TiMo2VTe8 [Pm], two-dimensional structure, 1 ML
functional: PBE+D3(BJ)
DOS within ~0.2 eV of E_F: 0.553 states/eV per atom